Calculated properties

compound & space group & system & theory & remark & result \\
\hline
SrAgGe$_{3}$ & I4mm, #107 & neutral Sr vacancy defect, 25-atom supercell, referenced to the pure elements & PBEsol & - & defect formation energy 2.91 eV \\
RuNiGeSi & P2$_{1}$, #4 & - & SevenNet-0 (machine-learned potential) & without LO-TO splitting & highest-frequency Γ mode without LO–TO splitting 384 cm^-1 \\